Calculations on a defect pair of substitutional Nb on the Hf site and interstitial F in monoclinic HfO2 (charge -2, spin 1, about C1 symmetry, nucleus: Hf with 7 O at 2.00 to 2.32 Å, 3.8 Å from the atom with the most spin) with PBEsol on HSE06 geometries (remark: hardly checked against measurements for such a metal; the isotropic part lacks core polarization) yield a Hf-177 isotropic HFCC of 7.03 MHz and a dipolar ¹⁷⁷Hf hyperfine coupling constant T (A∥ = a_iso + 2T) of 0.42 MHz.